First-principles data

[DFT-r2SCAN] a-InGaZnO₄ at a low density of 5.53 g/cm³, In atom (bonded to 5 O; to 6 O without the defect; 2.22 Å from the defect) at an O vacancy (charge +2; the missing O was bonded to 2 In and 1 Zn; nearest metals In at 2.2 Å, In at 2.4 Å, Zn at 2.6 Å, Zn at 3.7 Å and Zn at 3.7 Å) (remark: not checked against measurements; a learned potential made the glass; without the cell's charged background, about 0.2 eV higher per unit of positive charge; with the core hole its sign may differ): initial-state indium 1s core-electron binding energy minus its mean value in the film without defects = 0.39 eV, In 1s BE shift (initial state only, same atom, defective minus pristine) = 0.58 eV